{"formula": "O vacancy with added F near the amorphous Al2O3/amorphous SiO2 interface", "case": "2.6 Å into the amorphous Al2O3 from interface 1", "xc": "HISS", "remark": "one site in one model; a metastable level in HSE06; includes a wider rearrangement of the stack; the same calculation in HSE06 missed its lab check", "(0/-1) charge transition level above the VBM of amorphous Al2O3 [eV]": 5.07}